DFT results

alpha-potassium acid fluoride in #140 | r2SCAN+rVV10 | magnetic moment 0.0 μB per atom
ordered SrCd0.5Zn1.5 in #8 | DFT-r2SCAN | magnetic moment 0.0 μB per atom
Ca8Mn15GeSb16 in Cm | r2SCAN+rVV10 | magnetic moment 0.1 μB per atom
LiOs2O6 in #150 | DFT-r2SCAN | magnetic moment 0.0 μB per atom
CaY5Ag6 in #65 | DFT-r2SCAN | magnetic moment 0.0 μB per atom
Sr2HoBiO6 in #14 | DFT-PBEsol (remark: 4f moments left out) | magnetic moment 0.0 μB per atom
Pd2CuGa6 in #164 | DFT-r2SCAN | magnetic moment 0.0 μB per atom
In17GaAl6O36 in #1 | DFT-r2SCAN | magnetic moment 0.0 μB per atom
Cu2HgSnTe2S2 in Fmm2 | r2SCAN+rVV10 | magnetic moment 0.0 μB per atom
Y3BiTe2 in Immm | DFT-r2SCAN | magnetic moment 0.0 μB per atom
BaTe2O6 in #63 | DFT-r2SCAN | magnetic moment 0.0 μB per atom
LaAuO3 in #12 | DFT-r2SCAN | magnetic moment 0.0 μB per atom
Hg2SeS in P3m1 | r2SCAN+rVV10 | magnetic moment 0.0 μB per atom
SrMg7Zn24O32 in #1 | r2SCANh | magnetic moment 0.0 μB per atom
Ca5ZnO6 in #123 | DFT-r2SCAN | magnetic moment 0.0 μB per atom
Sc2S in #129 | DFT-r2SCAN | magnetic moment 0.1 μB per atom
BaPb2O2Te in #11 | r2SCAN+rVV10 | magnetic moment 0.0 μB per atom
Ba2Si5N8 in #31 | DFT-HSE06 | magnetic moment 0.0 μB per atom
La2Cu9In3 in #58 | DFT-r2SCAN | magnetic moment 0.0 μB per atom
HoNiGa2 in #63 | DFT-r2SCAN (remark: 4f moments left out) | magnetic moment 0.0 μB per atom
BaMg4Ga2 in Cmmm | DFT-r2SCAN | magnetic moment 0.0 μB per atom
BaMg3Ga2 in #12 | DFT-r2SCAN | magnetic moment 0.0 μB per atom
CuIn3P2Te2 in #42 | DFT-r2SCAN | magnetic moment 0.0 μB per atom
BaGa in #166 | vdW-DF-cx | magnetic moment 0.0 μB per atom